Simulation summary

FeRhIr<sub>4</sub> (Pmmm), 193Ir Mössbauer effect by r2SCAN → mean isomer shift against Ir metal 0.39 mm/s